At the r2SCAN meta-GGA level, MgBe3Se4 [P-43m] (+1.5% biaxial strain in the (001) plane) shows a reciprocal of the direction-averaged inverse hole effective mass of 0.500 mₑ, an E(ε) − E(0) of 2.814 meV per atom and a mean biaxial stress (tension positive) of 1.551 GPa.

According to DFT (PBEsol), tetragonal Ti3Cr2 intermetallic [I4/mmm] has a density of states within about 0.2 eV of the Fermi energy of 1.685 states/eV per atom.

According to BEEF-vdW, orthorhombic Al2NAs [Pmma] has a volume per atom of 15.9 A^3/atom.

At the r2SCAN meta-GGA level, Gd2Pd6In [P-3m1] (+1.5% uniaxial strain along [0001]) (remark: doubtful) shows a density of states within about 0.2 eV of the Fermi energy of 0.355 states/eV per atom.